Formula  Symmetry  Case  Functional  Remark  Result
beta-Ga2O3  C2/m  Mg on Ga's site next to N on O's site, charge +3, spin 1/2, on the O site with 3 Ga at a mean 1.91 Å and the Ga site with 6 O at a mean 2.00 Å, about C1 symmetry, nucleus: Ga with 4 O at 1.77 to 1.98 Å, 2.58 Å from the atom with the most spin  PBEsol on HSE06 geometries  the isotropic part lacks core polarization  A_iso(⁶⁹Ga) 108 MHz; Ga-69 dipolar hyperfine constant A_dip (A∥ = A_iso + 2A_dip) 8.65 MHz
CoSi  P213, cubic  N interstitial (N(i)), p(N2) = 1 bar, compound formation neglected  RPBE on rescaled r²SCAN geometries  not checked against measurements  log10 of the nitrogen solubility (atoms per host atom) at 100 °C -46.6; log10 of the nitrogen solubility (atoms per host atom) at 400 °C -27.9; log10 of the nitrogen solubility (atoms per host atom) at 800 °C -19.1
a-In–Ga–Zn–O with cation ratio In:Ga:Zn = 3:2:1  -  In atom (bonded to 5 O; to 6 O without the defect; 3.85 Å from the defect) at interstitial H (charge +1; as a hydroxyl; nearest metals Ga at 2.3 Å, Zn at 2.5 Å, Ga at 2.7 Å, In at 2.7 Å and Ga at 3.0 Å)  HSE06 on r²SCAN geometries  such values missed their lab check, which had only other elements; a learned potential made the glass  nuclear quadrupole interaction constant C_Q(¹¹⁵In) 150 MHz
V_O in amorphous In-Zn-O (In:Zn = 1:3 at. ratio)  -  153-atom supercell, sample 2, E_F at the CBM, referenced to ½O2  DD-PBE0  a learned potential made the glass; not checked against measurements; corrected for the glass's own relaxation  E_form (q = +2, most stable site) 2.20 eV